Simulation summary

MnRb$_2$I$_6$ (space group No. 225) by r²SCAN+U+rVV10 => real dielectric function ε$_1$(633 nm) 2.3, ε$_2$ at 633 nm 0.81
AlMnCr$_2$ (space group No. 71) by DFT (r2SCAN) => average interband ε₂ between 800 and 2500 nm 26
Ca4RhGe (space group C2/c) by DFT (r2SCAN) => plasma frequency 2.18 eV, rms Fermi velocity ⟨v_F²⟩^(1/2) 3.24 ×10⁵ m/s, bulk resistivity × electron mean free path 36.4 ×10⁻¹⁶ Ω m², lowest plasma frequency ω$_p$ 1.79 eV, maximum plasma energy ħω_p 2.70 eV, resistivity–mean free path product along the best axis 26.6 ×10⁻¹⁶ Ω m²
Pb$_2$Li$_3$NaO$_6$ (space group No. 12) by r²SCAN shifted to the HSE06 gap => zero-frequency electronic refractive index 2.02, high-frequency dielectric constant ε$_∞$ 4.10, real part of the complex refractive index at 589 nm 2.11, Δn (long-wavelength limit) 0.055, Δn(589 nm) 0.057, ν$_d$ 16